Calculated properties

| Compound | Symmetry | Theory | Result |
|---|---|---|---|
| Y2NiGa | P4/mmm, tetragonal | PBEsol | density of states within about 0.2 eV of the Fermi energy 0.634 states/eV per atom; mean Fermi speed 3.890 10⁵ m/s |
| MnFeCoNi | I-4m2, tetragonal | PBEsol | elastic stiffness constant C12 181.9 GPa; elastic stiffness constant C13 189.2 GPa; elastic stiffness constant C33 395.6 GPa; elastic stiffness constant C44 181.8 GPa; largest atomic spin magnetic moment 1.881 μ_B; magnetocrystalline anisotropy K per atom (K > 0 for an easy axis) 0.029 meV atom⁻¹ |
| LiCrTe2 | P-3m1, trigonal | PBEsol | Hill shear modulus 26.23 GPa; Hill-averaged Young's modulus 65.35 GPa; elastic stiffness constant C11 94.20 GPa; elastic stiffness constant C12 30.42 GPa; elastic stiffness constant C13 28.87 GPa; elastic stiffness constant C33 45.73 GPa |
| ZnLa2PbO6 | R-3 | HSE06 | ΔHf -2.33 eV/atom |